Computed values

PBE+D3 predicts that indium gallium sulfide (InGaS2) [R3m, #160] has an effective mass of electrons of 0.16 m_0.

PBE+D3(BJ) gives a nanosheet of CdMoO6Te [P-42_1m, #113] (1 layer) an effective mass of electrons of 1.11 m_0.

GGA-PBE predicts that a nanosheet of BN [P-6m2, #187] (1 layer) has an effective mass of electrons of 0.82 m_0.

rev-vdW-DF2 predicts that cesium aluminum gallium sulfide (Cs2AlGaS4) [C2, #5] has an effective mass of electrons of 0.35 m_0.

PBE+D3 gives O4S2Si2Sn [P1, #1] (remark: doubtful) an effective mass of electrons of 0.56 m_0.

GGA-PBEsol predicts that ZnCd3TeSe2S [Cm] has an effective mass of electrons of 0.07 m_0.

r²SCAN gives Mo4S5Te2Se [Pm] an effective mass of electrons of 0.61 m_0.

PBE+D3(BJ) gives magnesium zinc tin oxide (MgZnSnO4) [Pmc2_1, #26] an effective mass of electrons of 0.25 m_0.

GGA-PBE gives ZnSnPAs [Cc] (remark: doubtful: the gap is so narrow that the bands may be inverted) an effective mass of electrons of 0.02 m_0.

GGA-PBE predicts that In2Te5 [I4/m] (remark: doubtful) has an effective mass of electrons of 0.33 m_0.

optB88-vdW predicts that a sheet of Pb8SeS7 has an effective mass of electrons of 0.17 m_0.

GGA-PBE predicts that AgK3O8Se2 [P-3m1, #164] has an effective mass of electrons of 0.50 m_0.

GGA-PBEsol gives scandium aluminum indium oxide (Sc2AlInO6) [R3, #146] an effective mass of electrons of 0.49 m_0.

WC predicts that W4S7Te [Cm] has an effective mass of electrons of 0.53 m_0.

rev-vdW-DF2 gives Mo3WS12 [P4] an effective mass of electrons of 0.37 m_0.

PBE+D3(BJ) gives gallium sulfide (GaS) [R-3m, #166] an effective mass of electrons of 0.19 m_0.

RPBE predicts that yttrium scandium aluminum nitride (YSc2AlN4) [I-4m2, #119] has an effective mass of electrons of 0.21 m_0.

r²SCAN+D3(BJ)-ATM predicts that a nanosheet of S4Se2Sn3 [P-1, #2] (2 layers) (remark: doubtful) has an effective mass of electrons of 0.37 m_0.

r²SCAN+D4 predicts that Bi2SSb2Se5 [Pm, #6] has an effective mass of electrons of 0.19 m_0.

r²SCAN+D4 gives aluminum selenide (AlSe) [C2/m, #12] an effective mass of electrons of 0.45 m_0.

GGA-PBEsol gives zinc-blende AlP [F-43m] an effective mass of electrons of 0.32 m_0.

RPBE gives Tl3AsSe3 [R3m] an effective mass of electrons of 0.25 m_0.

GGA-PBE predicts that NaLiBa2Pd2H6 [P-3m1] has an effective mass of electrons of 0.46 m_0.

DFT-LDA gives Sn2S3Se [Cm] (remark: doubtful) an effective mass of electrons of 0.31 m_0.

GGA-PBEsol predicts that cesium potassium scandium hydride (Cs2KScH6) [Fm-3m, #225] has an effective mass of electrons of 0.76 m_0.

DFT-LDA predicts that a nanosheet of BiSb5Se2Te7 [Cm, #8] (2 layers) has an effective mass of electrons of 0.10 m_0.

r²SCAN predicts that Br2MgNa4Te2 [I4/mmm, #139] has an effective mass of electrons of 0.34 m_0.

r²SCAN predicts that InO7ScSi2 [C2, #5] has an effective mass of electrons of 0.55 m_0.

r²SCAN gives Hf3S4Se2 [Cm] (remark: doubtful) an effective mass of electrons of 0.55 m_0.

GGA-PBE gives gallium aluminum indium oxide (Ga4AlIn3O12) [R3, #146] an effective mass of electrons of 0.20 m_0.

GGA-PBE gives GeHfO8PbSi [P-1, #2] an effective mass of electrons of 0.32 m_0.

r²SCAN gives Ge4SnSiN8 [R3m] an effective mass of electrons of 0.42 m_0.